DFT results

[HSE06] (11-20)-oriented Ge4 S1 Se4 Sn1 surface in R3m, slab thickness = 7.9 Å: surface energy per unit area = 0.19 J/m2